Computed values

MgCu [Pm-3m, cubic] by r²SCAN => plasma frequency 8.69 eV, rms Fermi velocity 12.5 ×10⁵ m/s, resistivity times mean free path 8.29 ×10⁻¹⁶ Ω m²
Zr2Ga [P63/mmc] by r²SCAN => plasma frequency 4.15 eV, rms Fermi velocity 3.76 ×10⁵ m/s, resistivity times mean free path 11.5 ×10⁻¹⁶ Ω m², lowest plasma frequency 3.34 eV, highest plasma frequency 5.43 eV, resistivity times mean free path along best axis 7.11 ×10⁻¹⁶ Ω m²
YScPd₄Sn₂ [R-3m, rhombohedral] by r²SCAN => plasma frequency 4.43 eV, rms Fermi velocity 5.42 ×10⁵ m/s, resistivity times mean free path 14.4 ×10⁻¹⁶ Ω m², lowest plasma frequency 3.93 eV, highest plasma frequency 4.66 eV, resistivity times mean free path along best axis 13.2 ×10⁻¹⁶ Ω m²
half-Heusler HoAuPb by r²SCAN => plasma frequency 0.35 eV, rms Fermi velocity 2.24 ×10⁵ m/s
CuMn3Fe8O16 [R3m] by r2SCAN+U => plasma frequency 0.56 eV, rms Fermi velocity 0.98 ×10⁵ m/s, resistivity times mean free path 178 ×10⁻¹⁶ Ω m², lowest plasma frequency 0.07 eV, highest plasma frequency 0.69 eV, resistivity times mean free path along best axis 120 ×10⁻¹⁶ Ω m²
Hf₂TiRh₃ [P-3m1, trigonal] by r²SCAN => plasma frequency 5.84 eV, rms Fermi velocity 4.45 ×10⁵ m/s, resistivity times mean free path 6.83 ×10⁻¹⁶ Ω m², lowest plasma frequency 5.71 eV, highest plasma frequency 6.10 eV, resistivity times mean free path along best axis 6.34 ×10⁻¹⁶ Ω m²
Cs₂EuV₄O₁₂ [P4/mmm, tetragonal] by r²SCAN => plasma frequency 0.50 eV, rms Fermi velocity 0.59 ×10⁵ m/s, resistivity times mean free path 150 ×10⁻¹⁶ Ω m², lowest plasma frequency 0.49 eV, highest plasma frequency 0.54 eV, resistivity times mean free path along best axis 105 ×10⁻¹⁶ Ω m²
Ba2NiRuO6 [R-3m] by r2SCAN+U => plasma frequency 0.75 eV, rms Fermi velocity 0.65 ×10⁵ m/s, resistivity times mean free path 63.7 ×10⁻¹⁶ Ω m², lowest plasma frequency 0.68 eV, highest plasma frequency 0.85 eV, resistivity times mean free path along best axis 50.4 ×10⁻¹⁶ Ω m²
Sc₆Mg₂CS [Fm-3m, cubic] by r²SCAN => plasma frequency 1.55 eV, rms Fermi velocity 1.78 ×10⁵ m/s, resistivity times mean free path 40.4 ×10⁻¹⁶ Ω m², spin polarisation of current 2 %
Ra2YIrO6 [Fm-3m] by r²SCAN => plasma frequency 1.50 eV, rms Fermi velocity 2.02 ×10⁵ m/s, resistivity times mean free path 48.4 ×10⁻¹⁶ Ω m², spin polarisation of current -100 %
Rb₅Pu₂F₁₂ [C2/m, monoclinic] by r2SCAN+U => plasma frequency 0.24 eV, rms Fermi velocity 0.27 ×10⁵ m/s, resistivity times mean free path 249 ×10⁻¹⁶ Ω m², lowest plasma frequency 0.01 eV, highest plasma frequency 0.41 eV, resistivity times mean free path along best axis 83.4 ×10⁻¹⁶ Ω m²
platinum hexafluoride [Pnma, orthorhombic] by r2SCAN+rVV10 => plasma frequency 0.76 eV, rms Fermi velocity 0.54 ×10⁵ m/s, resistivity times mean free path 50.4 ×10⁻¹⁶ Ω m², lowest plasma frequency 0.69 eV, highest plasma frequency 0.79 eV, resistivity times mean free path along best axis 47.1 ×10⁻¹⁶ Ω m²
LaYSbTe [R3m] by r2SCAN+rVV10 => plasma frequency 4.07 eV, rms Fermi velocity 6.96 ×10⁵ m/s, resistivity times mean free path 21.3 ×10⁻¹⁶ Ω m², lowest plasma frequency 4.01 eV, highest plasma frequency 4.19 eV, resistivity times mean free path along best axis 20.0 ×10⁻¹⁶ Ω m²
Ni₅Cu₂Ga₂ [C2/m, monoclinic] by r²SCAN => plasma frequency 4.39 eV, rms Fermi velocity 3.62 ×10⁵ m/s, resistivity times mean free path 10.1 ×10⁻¹⁶ Ω m², lowest plasma frequency 3.69 eV, highest plasma frequency 4.92 eV, resistivity times mean free path along best axis 8.84 ×10⁻¹⁶ Ω m²
Ba₃In₅ [Cmcm, orthorhombic] by r²SCAN => plasma frequency 2.10 eV, rms Fermi velocity 3.97 ×10⁵ m/s, resistivity times mean free path 46.7 ×10⁻¹⁶ Ω m², lowest plasma frequency 1.66 eV, highest plasma frequency 2.72 eV, resistivity times mean free path along best axis 26.7 ×10⁻¹⁶ Ω m²
Pd₃In₈Ga [Pm-3m, cubic] by r²SCAN => plasma frequency 5.94 eV, rms Fermi velocity 9.27 ×10⁵ m/s, resistivity times mean free path 14.0 ×10⁻¹⁶ Ω m²
Mg₄Pd₂Ga₃ [C2/m, monoclinic] by r²SCAN => plasma frequency 5.20 eV, rms Fermi velocity 8.34 ×10⁵ m/s, resistivity times mean free path 16.1 ×10⁻¹⁶ Ω m², lowest plasma frequency 4.37 eV, highest plasma frequency 5.79 eV, resistivity times mean free path along best axis 13.7 ×10⁻¹⁶ Ω m²
LiPrGe [P-62m] by r²SCAN => plasma frequency 0.53 eV, rms Fermi velocity 4.11 ×10⁵ m/s, resistivity times mean free path 843 ×10⁻¹⁶ Ω m², lowest plasma frequency 0.34 eV, highest plasma frequency 0.78 eV, resistivity times mean free path along best axis 445 ×10⁻¹⁶ Ω m²
SrScSn [P4/nmm, tetragonal] by r²SCAN => plasma frequency 0.72 eV, rms Fermi velocity 2.22 ×10⁵ m/s, resistivity times mean free path 224 ×10⁻¹⁶ Ω m², lowest plasma frequency 0.46 eV, highest plasma frequency 0.82 eV, resistivity times mean free path along best axis 181 ×10⁻¹⁶ Ω m²
Ag₃ZnGaAl [P2₁/m, monoclinic] by r²SCAN => plasma frequency 6.33 eV, rms Fermi velocity 9.59 ×10⁵ m/s, resistivity times mean free path 12.6 ×10⁻¹⁶ Ω m², lowest plasma frequency 5.49 eV, highest plasma frequency 7.14 eV, resistivity times mean free path along best axis 9.86 ×10⁻¹⁶ Ω m²
Y₂PdAl₆Si₄ [R-3m, rhombohedral] by r²SCAN => plasma frequency 3.93 eV, rms Fermi velocity 7.25 ×10⁵ m/s, resistivity times mean free path 24.3 ×10⁻¹⁶ Ω m², lowest plasma frequency 1.94 eV, highest plasma frequency 4.61 eV, resistivity times mean free path along best axis 17.9 ×10⁻¹⁶ Ω m²
CaCu₃V₄O₁₂ [R-3, rhombohedral] by r2SCAN+U => plasma frequency 0.43 eV, rms Fermi velocity 1.18 ×10⁵ m/s, resistivity times mean free path 355 ×10⁻¹⁶ Ω m², lowest plasma frequency 0.42 eV, highest plasma frequency 0.45 eV, resistivity times mean free path along best axis 353 ×10⁻¹⁶ Ω m²
Y₂RuPd [Fm-3m, cubic] by r²SCAN => plasma frequency 4.08 eV, rms Fermi velocity 5.65 ×10⁵ m/s, resistivity times mean free path 17.7 ×10⁻¹⁶ Ω m²
Sc5Bi4Te [I4/m] by r2SCAN+rVV10 => plasma frequency 3.02 eV, rms Fermi velocity 5.67 ×10⁵ m/s, resistivity times mean free path 31.1 ×10⁻¹⁶ Ω m², lowest plasma frequency 3.00 eV, highest plasma frequency 3.04 eV, resistivity times mean free path along best axis 30.0 ×10⁻¹⁶ Ω m²
Ti6Bi2N [P-3m1] by r²SCAN => plasma frequency 2.19 eV, rms Fermi velocity 1.89 ×10⁵ m/s, resistivity times mean free path 20.3 ×10⁻¹⁶ Ω m², lowest plasma frequency 2.05 eV, highest plasma frequency 2.44 eV, resistivity times mean free path along best axis 17.2 ×10⁻¹⁶ Ω m²
VNi₁₂Si₃ [P4/mmm, tetragonal] by r²SCAN => plasma frequency 2.03 eV, rms Fermi velocity 2.39 ×10⁵ m/s, resistivity times mean free path 30.0 ×10⁻¹⁶ Ω m², lowest plasma frequency 1.25 eV, highest plasma frequency 2.32 eV, resistivity times mean free path along best axis 22.7 ×10⁻¹⁶ Ω m²
Pd₂Pt₆Zn [P4₂/mnm, tetragonal] by r²SCAN => plasma frequency 4.80 eV, rms Fermi velocity 3.79 ×10⁵ m/s, resistivity times mean free path 9.42 ×10⁻¹⁶ Ω m², lowest plasma frequency 4.47 eV, highest plasma frequency 4.95 eV, resistivity times mean free path along best axis 8.65 ×10⁻¹⁶ Ω m²
Ta₆RhSn [Pm-3, cubic] by r²SCAN => plasma frequency 3.20 eV, rms Fermi velocity 2.72 ×10⁵ m/s, resistivity times mean free path 14.7 ×10⁻¹⁶ Ω m²
CaSc3Pt4 [P4/mmm] by r²SCAN => plasma frequency 5.78 eV, rms Fermi velocity 6.90 ×10⁵ m/s, resistivity times mean free path 10.8 ×10⁻¹⁶ Ω m², lowest plasma frequency 4.88 eV, highest plasma frequency 6.19 eV, resistivity times mean free path along best axis 9.72 ×10⁻¹⁶ Ω m²
Y3MoC3 [Cmcm] by r²SCAN => plasma frequency 2.00 eV, rms Fermi velocity 2.78 ×10⁵ m/s, resistivity times mean free path 37.2 ×10⁻¹⁶ Ω m², lowest plasma frequency 1.12 eV, highest plasma frequency 2.96 eV, resistivity times mean free path along best axis 18.4 ×10⁻¹⁶ Ω m²
TiCoAs [Pnma, orthorhombic] by r²SCAN => plasma frequency 0.95 eV, rms Fermi velocity 1.70 ×10⁵ m/s, resistivity times mean free path 103 ×10⁻¹⁶ Ω m², lowest plasma frequency 0.84 eV, highest plasma frequency 1.06 eV, resistivity times mean free path along best axis 86.0 ×10⁻¹⁶ Ω m²
Sr₂Mg₃In₄Al [P-4m2, tetragonal] by r²SCAN => plasma frequency 4.41 eV, rms Fermi velocity 7.56 ×10⁵ m/s, resistivity times mean free path 21.1 ×10⁻¹⁶ Ω m², lowest plasma frequency 2.27 eV, highest plasma frequency 5.15 eV, resistivity times mean free path along best axis 16.3 ×10⁻¹⁶ Ω m²